DFT results

crystal & space group & theory & result \\
\hline
InVF$_4$ & C2/c & r²SCAN+U & stiffness matrix element C$_{46}$ -4.9 GPa \\
KPt$_6$AgB$_2$ & P6/mmm & r²SCAN & real dielectric function ε$_1$(633 nm) -10; ε$_2$ at 633 nm 16 \\
YPSe2S2 & P-1 & r²SCAN+rVV10 shifted to the HSE06 gap & computed absorption edge offset above E$_g$ 0.80 eV; direct-transition absorption onset at α = 10 × 10⁴ cm⁻¹ 3.62 eV; absorption coefficient at 589 nm from direct transitions 0.00 per μm; ideal PCE at 0.5 μm absorber thickness (direct transitions only) 8.1 % \\
V$_2$Mn$_4$Al$_3$ & P$\bar{3}$m1 & r²SCAN & average QTAIM charge of V 0.52 e; average QTAIM charge of Mn -0.50 e; average QTAIM charge of Al 0.32 e \\